First-principles data

compound  space group  measured  functional  remark  E_form [eV atom⁻¹]
AuInSb2  P4mm, no. 99  -  DFT-LDA  doubtful: it includes the strain energy of another functional's geometry  0.1
HfPtAuCu  I-4m2, no. 119  -  DFT (r2SCAN)  -  -0.6
Ba2H2O2ClBr  P3m1, no. 156  -  SevenNet-0 (machine-learned potential)  -  -2.2
LaRhSiN  P4/nmm  -  r²SCAN-L  -  -1.3
FeTaO4  F222, no. 22  -  N12  -  -2.1
Al7PSb6  I-4m2, no. 119  -  DFT-LDA  -  -0.2
La2Se3S  Imm2  -  DFT (PBEsol)  -  -1.7
Y2Sc6N  Fm-3m, no. 225  -  DFT (PBEsol)  -  -0.3
Fr2RbBiH6  Fm-3m, no. 225  -  hybrid DFT (HSE06)  -  0.1
Ta2Al3  P4/m, no. 83  Ta2Al3 (phase not stated): formation enthalpy = -94.6 kJ/mol, or -0.196 eV/atom (298 K, Knudsen effusion mass spectrometry)  PET-MAD-S 1.6 (machine-learned potential)  -  -0.3
Ag3VTe4  P-43m, no. 215  -  DFT-LDA  -  -0.1
Sc2SeS2  Pm, no. 6  -  vdW-DF2  -  -2.0
MgZnSi2O6  I222, no. 23  -  DFT-LDA  doubtful: it includes the strain energy of another functional's geometry  -2.8
Li2ScBiTe4  P2/m, no. 10  -  rev-vdW-DF2  -  -0.9
Zr4GeC2P  P-6m2, no. 187  -  DFT (PBEsol)  -  -1.0
Ti3Mn3IrRh2Sn3  Imm2, no. 44  -  DFT (r2SCAN)  -  -0.4
Sr4ZnAl  P4/mmm, no. 123  -  SCAN  doubtful: it includes the strain energy of another functional's geometry  -0.1
HgPb2Cl4  C2/m, no. 12  -  MACE-MPA-0 (machine-learned potential)  doubtful: it relaxed to a cell whose proportions differ from the given one's by over 8%  -1.1
NiCu5Sn2  Amm2  -  DFT (r2SCAN)  -  0.0
Ge3Si6C  Cm  -  BLYP  doubtful: it includes the strain energy of another functional's geometry  0.2
CaAuMgSi2  I-4m2, no. 119  -  DFT-LDA  -  -0.6
Cd4MgS5  I-4m2, no. 119  -  PET-OMAD-S (machine-learned potential)  -  -0.8
Ti4Mo4C3N  I4mm, no. 107  -  vdW-DF-cx  doubtful: it includes the strain energy of another functional's geometry  -0.8
BaGa3Cd  I4mm  -  PET-OMAD-S (machine-learned potential)  -  -0.4